Simulation summary

## orthorhombic Ag₇Sn in Fmmm
rMS-RPBEl results
D(E) averaged from about 0.2 eV below to about 0.2 eV above E_F: 0.246 states/eV per atom

## Sr5BiPO2 in Cm
DFT-LDA results
hole eff. mass (directional harmonic avg.): 0.971 m₀